Simulation summary

Compound	Space group	System	Method	Remark	Energy of the overall reaction per atom removed [eV]
bulk SrF2	Fm-3m	etch reaction SrF2(s) + HCOOH(g) → SrF(HCOO)(g) + HF(g)	rev-vdW-DF2//r2SCAN+rVV10	only r2SCAN+rVV10 has a lab check's verdict	3.85
SnF4 bulk	I4/mmm	etch reaction SnF4(s) + 3 HBr(g) → SnFBr3(g) + 3 HF(g)	HSE06-D3(BJ)//r2SCAN+rVV10	only r2SCAN+rVV10 has a lab check's verdict	-0.26
α-AlF3(01-12) at its sixfold site	-	reaction Al* + 3 F* + 2 CH3COOH(g) → Al vacancy + AlF(CH3COO)2(g) + 2 HF(g) at a top Al atom (originally bonded to 6 F), 1.92 nm² cell	RPBE//r2SCAN+rVV10	r2SCAN+rVV10 missed its lab check on which materials etch	3.24
fluorinated β-Ga2O3(010) with 11.6 F/nm²	-	reaction Ga* + 3 F* + 3 Htfac(g) → Ga vacancy + Ga(tfac)3(g) + 3 HF(g) (tfac = trifluoroacetylacetonate) at a top Ga atom (originally bonded to 3 F and 2 O), 1.37 nm^2 surface supercell	r2SCAN+rVV10	this method missed its lab check on which materials etch; the surface is metastable, as it has a lower form	3.55
ZnF2(110) surface	-	reaction Zn* + 2 F* + NMe3(g) → Zn vacancy + ZnF2(NMe3)(g) at a top Zn atom (originally bonded to 5 F), 1.65 nm^2 surface supercell	rev-vdW-DF2//r2SCAN+rVV10	not checked against measurements	2.14
GaF3(01-12) surface at a six-coordinate site	-	reaction Ga* + 3 F* + 3 HBr(g) → Ga vacancy + GaBr3(g) + 3 HF(g) at a top Ga atom (originally bonded to 6 F), 2.01 nm^2 surface supercell	HSE06-D3(BJ)//r2SCAN+rVV10	r2SCAN+rVV10 missed its lab check on which materials etch	2.29
fluorinated anatase TiO2(101) surface bearing 10.3 F per nm²	-	reaction Ti* + 4 F* + Ga(NMe2)3(g) → Ti vacancy + TiF3(NMe2)(g) + GaF(NMe2)2(g) at a top Ti atom (originally bonded to 4 O and 2 F), 1.16 nm^2 surface supercell	rev-vdW-DF2//r2SCAN+rVV10	r2SCAN+rVV10 missed its lab check on which materials etch	2.94
amorphous ZrF4	-	reaction Zr* + 4 F* + pyridine(g) → Zr vacancy + ZrF4(py)(g) (py = pyridine) at a top Zr atom (originally bonded to 6 F), 1.39 nm^2 surface supercell	HSE06-D3(BJ)//r2SCAN+rVV10	not checked against measurements; one site of one small amorphous model	1.67
amorphous HfOF2	-	reaction Hf* + 4 F* + SiI4(g) → Hf vacancy + HfF3I(g) + SiFI3(g) at a top Hf atom (originally bonded to 6 F), 1.39 nm^2 surface supercell	HSE06-D3(BJ)//r2SCAN+rVV10	r2SCAN+rVV10 missed its lab check on which materials etch; one site of one small amorphous model	2.39
LaCl3(10-10)	-	reaction La* + 3 Cl* + 2 Htfac(g) → La vacancy + LaCl(tfac)2(g) + 2 HCl(g) (tfac = trifluoroacetylacetonate) at a top La atom (originally bonded to 8 Cl), 1.96 nm² cell	rev-vdW-DF2//r2SCAN+rVV10	r2SCAN+rVV10 missed its lab check on which materials etch	3.66
(110) surface of iron with one adatom	-	reaction Fe* + 2 CH3COOH(g) → Fe(CH3COO)2(g) + H2(g) at the added Fe atom (originally bonded to 4 Fe), 1.44 nm^2 surface supercell	rev-vdW-DF2//r2SCAN+rVV10	not checked against measurements; its electronic state is in doubt	0.67
bulk ScF3	Pm-3m	etch reaction ScF3(s) + 2 Hdmae(g) → ScF(dmae)2(g) + 2 HF(g) (dmae = 2-dimethylaminoethoxide)	RPBE//r2SCAN+rVV10	only r2SCAN+rVV10 has a lab check's verdict	2.64
CaF2(111) surface	-	reaction Ca* + 2 F* + 2 CO(g) → Ca vacancy + CaF2(CO)2(g) at a top Ca atom (originally bonded to 7 F), 1.52 nm^2 surface supercell	ωB97M-V//r2SCAN+rVV10	not checked against measurements	6.03
fluorinated m-ZrO2(-111) with 18.0 F/nm²	-	reaction Zr* + 4 F* + HNMe2(g) → Zr vacancy + ZrF3(NMe2)(g) + HF(g) at a top Zr atom (originally bonded to 6 F; already out on the surface, 6.4 Å from its lattice site), restructured surface, 1.33 nm² supercell	ωB97M-V//r2SCAN+rVV10	r2SCAN+rVV10 missed its lab check on which materials etch; the surface has many rebuilt forms, and lower ones may exist; the surface is metastable, as it has a lower form	3.68